Calculations on gas-phase ligand exchange between RuHF4 and SiH4 to form RuH2F3 and SiH3F with ωB97X-D3(BJ) (remark: spin-contaminated) yield an activation entropy at 298 K and 1 bar (from separated reactants, doublet path) of -133.5 J/(mol K) and a zero-point contribution to the activation enthalpy (from separated reactants, doublet path) of 4.4 kJ/mol.

With ωB97X-D3(BJ), we obtain for the gas-phase protolysis Pt(CH3)3Cp + CH3CH2OH → Pt(CH3CH2O)(CH3)2Cp + CH4 an activation entropy at 298 K and 1 bar (from separated reactants, singlet path) of -176.2 J/(mol K) and a zero-point contribution to the activation enthalpy (from separated reactants, singlet path) of -10.5 kJ/mol.